{"formula": "Ga3S4", "sg": "P-1", "xc": "r2SCAN+rVV10", "theoretical density [g/cm3]": 3.69, "decomposition energy ΔE_d (compound minus competing phases) [meV/atom]": 39, "crystal binding energy relative to isolated atoms [eV atom⁻¹]": 3.82}
{"formula": "Zn2TiMoN4", "sg": "Pc", "xc": "r²SCAN", "theoretical density [g/cm3]": 5.57, "decomposition energy ΔE_d (compound minus competing phases) [meV/atom]": 206, "crystal binding energy relative to isolated atoms [eV atom⁻¹]": 4.63}
{"formula": "BaLaMnF7", "sg": "P-1", "xc": "r2SCAN+U", "theoretical density [g/cm3]": 5.06, "decomposition energy ΔE_d (compound minus competing phases) [meV/atom]": 25}
{"formula": "PmScSiO5", "sg": "Pbca", "xc": "r²SCAN", "theoretical density [g/cm3]": 5.03, "decomposition energy ΔE_d (compound minus competing phases) [meV/atom]": 23}
{"formula": "CsRbAg2(NO3)2F2", "sg": "P-6m2", "xc": "r²SCAN", "theoretical density [g/cm3]": 4.15, "crystal binding energy relative to isolated atoms [eV atom⁻¹]": 3.59}
{"formula": "CaTi2O4", "sg": "I4_122", "xc": "r²SCAN", "theoretical density [g/cm3]": 4.07, "decomposition energy ΔE_d (compound minus competing phases) [meV/atom]": 113, "crystal binding energy relative to isolated atoms [eV atom⁻¹]": 6.41}
{"formula": "SrMo2SnAs6", "sg": "P-1", "xc": "r²SCAN", "theoretical density [g/cm3]": 6.54, "decomposition energy ΔE_d (compound minus competing phases) [meV/atom]": 64, "crystal binding energy relative to isolated atoms [eV atom⁻¹]": 3.75, "D(E_F) [per eV per atom]": 0.27}
{"formula": "Bi2IrO5", "sg": "Pc", "xc": "r2SCAN+rVV10", "theoretical density [g/cm3]": 10.39, "decomposition energy ΔE_d (compound minus competing phases) [meV/atom]": 91, "crystal binding energy relative to isolated atoms [eV atom⁻¹]": 4.50}